MgGa2Se4 in R3m by DFT (r2SCAN) → volume 23 Å³ per atom
K2In2S3Te in C2, +2% biaxial strain in the (010) plane by DFT (r2SCAN) → energy relative to the unstrained cell 3.037 meV/atom, mean in-plane stress, positive in tension 0.782 GPa
intermetallic Ti3Ni2Cu2Al in Pmm2 by DFT (r2SCAN) (remark: doubtful: it includes the strain energy of another functional's geometry) → formation energy -0.3 eV per atom
intermetallic MnAu9Ni2 in P4/mmm by DFT-PBEsol → calculated band gap 0.0 eV
hafnium zirconium platinum antimonide Hf3Zr3PtSb2 in P-62m by mBEEF → density of states within about 0.2 eV of the Fermi level 0.624 states/eV per atom
calcium zinc oxide CaZn2O3 in Immm by HSEsol → bulk modulus 146 GPa
D022 NbPd3, (110) in-plane biaxial strain of -1.5% by PET-OMAD-S (machine-learned potential) → energy relative to the unstrained cell 7.876 meV/atom, mean in-plane stress, positive in tension -5.707 GPa
3R-MoSe2 in R3m, +1% uniaxial strain along [0001] by rev-vdW-DF2 → hole mass (harmonic mean over directions) 1.013 m_e, energy relative to the unstrained cell 0.158 meV/atom, uniaxial stress, positive in tension 0.393 GPa [experiment: MoSe2 (phase not stated): hole mass 0.67 m_e (monolayer, spin-resolved, lighter of two spin-split valence bands)]